Task: estimate the PET-OMAD-S (machine-learned potential) result for In3ScLi4Te8 [C2/m, no. 12].
Answer: v_t (polycrystal) 1.595 km/s and θ_D from the mean sound velocity 179.6 K

Q: What does PBEsol give for a Sn2Au3Pd2(010) slab [C2/m, no. 12] (7.0 Å film)?
A: The average nearest-neighbour interatomic distance is 2.717 Å, the vertical distance between the film's topmost and bottommost nuclei is 4.998 Å and the separation of the closest pair of atoms is 2.633 Å.

Task: estimate the PBEsol result for a Co3Si2(10-11) slab [P-3m1, no. 164] (8.0 Å film).
Answer: surface energy γ 2.36 J/m²

Q: What does LDA give for NbMoN [P4/nmm]?
A: The density of states within about 0.4 eV of the Fermi energy is 0.328 states/eV per atom.

Q: What does r2SCAN+D3(BJ)-ATM give for BeMgSe2 [Cm, no. 8]?
A: The heat of formation is -1.14 eV/atom.

Q: What does HSE06 give for a Cu3Ag(110) slab [P4/mmm, no. 123] (7.6 Å film) (remark: doubtful: it includes the strain energy of another functional's geometry)?
A: The surface energy γ is 1.14 J/m².

Q: What does LDA give for Cu_Co (14-fold site) in Al5Co6Ge [Cmmm, no. 65] (16.7% Cu) (remark: doubtful: the result may owe much to the strain of another method's geometry)?
A: The total spin magnetic moment of the cell is 1.05 μ_B and the maximum site-projected spin moment is 0.315 μ_B.

Q: What does r2SCAN+rVV10 give for the (110) surface of lead hafnium oxide (PbHfO3) [C2/m, no. 12] (3.7 Å film)?
A: The VBM depth below vacuum is 5.74 eV.

Task: estimate the r2SCAN+rVV10 result for SiC [Imm2].
Answer: density of states within about 0.4 eV of the Fermi energy 0.196 states/eV per atom

Q: What does r2SCAN+SOC give for an AlZr2Si2(100) slab [Immm, no. 71] (3.9 Å film)?
A: The density of states within about 0.2 eV of the Fermi energy is 0.727 states/eV per atom.

Task: estimate the LDA+SOC result for B_C in Ti2CSb [R-3m, no. 166] (1 in 7) (remark: doubtful: it includes the strain energy of another functional's geometry).
Answer: ΔE_sub 0.86 eV

Q: What does HSE06 give for the (010) surface of orthorhombic ZnGeN2 [Pna21] (12.8 Å film)?
A: The calculated min. direct gap is 2.930 eV.
As measured, bulk ZnGeN2 (Pna21) has a band gap of 3.4 eV (photoluminescence).